DFT results

an O vacancy with added 2 F near the interface of amorphous HfO2 on amorphous SiO2, 2.7 Å into the amorphous HfO2 from interface 1; HSE (remark: one site in one model; includes a wider rearrangement of the stack; not checked against measurements); binding energy of 2 F relative to free atoms (positive = bound), in charge state 0 before and after: 12.00 eV; total detachment energy of 2 F to free atoms, Fermi level at the conduction band edge of amorphous HfO2: 12.00 eV